{"compound": "SiOCH, modeled as methylated amorphous SiO2 with 2.8 Si-CH3 and 1.4 OH per nm²", "system": "reaction Mo(PhEt)2 → Mo(PhEt)* + PhEt (Mo(PhEt)2 = bis(ethylbenzene)molybdenum), at a gas pressure of 10 Pa, in a 1.45 nm² simulation cell", "method": "transition-state theory on optB88-vdW//r2SCAN+rVV10", "remark": "r2SCAN+rVV10 missed its lab check on sticking probabilities; a higher saddle may lie on the way; a lower path may exist; an approximate top, which may be no true saddle; one patch of a glass that a learned potential made; the saddle covers only part of the step; the saddle may be that of another motion; the slab may have a lower form", "log10 of the site-normalized net reaction rate in s⁻¹ at 150 °C, with competing channels neglected": -19.5, "log10 of the site-normalized net reaction rate in s⁻¹ at 250 °C, with competing channels neglected": -15.0, "log10 of the site-normalized net reaction rate in s⁻¹ at 350 °C, with competing channels neglected": -12.0, "log10 of the site-normalized net reaction rate in s⁻¹ at 450 °C, with competing channels neglected": -10.0}
{"compound": "aminated monoclinic HfO2(001), with 3.8 bridging NH2 and 3.8 bridging OH per nm²", "system": "HfCl4 adsorbed on a full inhibitor layer of butanethiol (bound by BuSH + NH2* → C4H9S* + NH3; 3.8 per nm²), less one molecule per cell,, 1.06 nm² cell", "method": "HSE06-D3(BJ)//r2SCAN+rVV10", "remark": "not checked against measurements; the slab has a lower form", "energy of molecular adsorption, with negative values meaning bound [eV]": -2.43}
{"compound": "clean TiN (100) facet", "system": "RuO4 adsorbed on a full inhibitor layer of diethyl sulfide (bound by Et2S → C2H5S* + C2H5*; 2.2 per nm²), 1.78 nm² of surface per supercell", "method": "transition-state theory on r2SCAN+rVV10", "remark": "not checked against measurements; its electronic state is in doubt; with estimated vibrations", "Arrhenius E_a for molecular desorption at 250 °C [eV]": 5.53, "base-10 logarithm of the Arrhenius A factor for non-dissociative desorption in s⁻¹ at 250 °C": 17.8, "log10 of the rate coefficient for molecular desorption in s⁻¹ at 150 °C": -48.1, "log10 of the rate coefficient for molecular desorption in s⁻¹ at 250 °C": -35.5, "log10 of the rate coefficient for molecular desorption in s⁻¹ at 350 °C": -26.9}
{"compound": "bare W(110)", "system": "TaCl5 adsorbed on a full inhibitor layer of aniline (bound by aniline → C6H6N* + ½ H2; 2.7 per nm²), 1.48 nm² cell, gas at 10 Pa", "method": "transition-state theory on rev-vdW-DF2//r2SCAN+rVV10", "remark": "not checked against measurements; with estimated vibrations", "log10 θ_eq of the intact molecule at 400 °C, neglecting reactions": -7.0}